Compound	Symmetry	System	Method	Remark	Result
Ge2Sc2S2Te3	R3m	-	rVV10	-	bulk elastic modulus 44 GPa
rhombohedral ordered In0.4Ga0.6P0.6As0.4	R3m	biaxial ε∥ = +1.5%, (11-20) plane	MACE-MPA-0+D3(BJ) (machine-learned potential)	without LO-TO splitting	highest phonon wavenumber at q = 0 (without LO–TO splitting) 353 cm-1
tetragonal Ag1 H2 N1	P-421m	-	MVS	doubtful	mh* (harmonic average over directions) 2.069 m_e
orthorhombic F1 H1 O1	P212121	under 1 GPa pressure	HSE06+D3	-	a-axis lattice constant 4.024 Å; b-axis length 4.777 Å; cell length c 5.815 Å; mass per unit volume 2.139 g/cm3; mean nearest-neighbor separation 1.134 Å; shortest bond length from O to its first coordination sphere 0.992 Å
In3Ga2Al2P7	R3m	-	PET-OMAD-S+D3(BJ) (machine-learned potential)	-	bulk elastic modulus 78 GPa
tetragonal Al1 Cu1 In4 Se8	P-42m	-	PET-OMAD-S (machine-learned potential)	without LO-TO splitting	highest phonon wavenumber at q = 0 (without LO–TO splitting) 357 cm-1
cubic ordered Sr0.5Ca0.5Sc2O4	F-43m	biaxial ε∥ = +2.25%, (110) plane	hybrid DFT (HSE06)	-	mass per unit volume 3.675 g/cm3; mean nearest-neighbor separation 2.160 Å; shortest bond length from Sr to its first coordination sphere 2.318 Å; first-shell Sr bond distance (max.) 2.337 Å; lattice strain Δd/d0 of the (110) planes -1.857 %
L21 VNi2Ga	-	-	DFT (r2SCAN)	-	DOS within ~0.2 eV of EF 0.776 states/eV per atom; mean magnitude of the group velocity on the Fermi surface 2.635 10⁵ m/s